crystal, symmetry, functional, result
PdPt3, "I4/mmm, #139", r²SCAN, formation energy per atom -0.03 eV atom⁻¹
RbGeSbTe3, "P21/m, #11", r2SCAN+rVV10, effective electron mass in the b direction 0.12 m₀; electron effective mass at 3° from the a axis 0.68 m₀; effective electron mass at 3° to the ab-plane normal 3.9 m₀
RuAsP, P2/m, r²SCAN, electron effective mass 0.72 m₀
rock-salt LaO, Fm-3m, r²SCAN, Im ε_inter at ħω = 0.5 eV 0.00; Im ε_inter at ħω = 0.75 eV 0.00; Im ε_inter at ħω = 1 eV 0.00; Im ε_inter at ħω = 1.25 eV 0.83; Im ε_inter at ħω = 1.5 eV 3.6; Im ε_inter at ħω = 2 eV 2.7
SrInGa, "Imm2, #44", r²SCAN, Im ε_inter at ħω = 3 eV 17; Im ε_inter at ħω = 5 eV 3.9
Rb3TlAc2O6, "C2/m, #12", HSE06, calculated E_gap 2.72 eV
C3H6ClN3, P21/c, r2SCAN+rVV10, DOS effective mass m_d* of the conduction band 9.3 m₀; N_c at 300 K 7.1e+20 cm⁻³; gap to the next-higher conduction band 0.00 eV; effective mass (holes) 6.7 m₀; effective hole mass for density of states calculations 10 m₀; effective valence band density of states (300 K) 8.1e+20 cm⁻³
Y3Rh7Pt2, "R-3m, #166", r²SCAN, bulk resistivity times mean free path along the axis where the product is largest 15.2 ×10⁻¹⁶ Ω m²